Computed values

compound, symmetry, method, first-shell ⟨d⟩ at the Lu site [angstrom]
Lu4AlSiNO8, P21/c, PBEsol, 2.273